Within r2SCAN+rVV10, initially bare α-quartz SiO2(0001), closed by siloxane bridges, after replacing 2.8 O per nm² by 2 Cl each (1.44 nm² cell) (remark: a rebuilt layer, which a real surface needn't reach) is found to have an average Bader charge on surface Si atoms with 1 added Cl, after surface modification of 3.29 e and a mean bond distance from surface Si carrying 1 added Cl to its back-bonded O neighbors, intact bonds, after modification of 1.632 Å.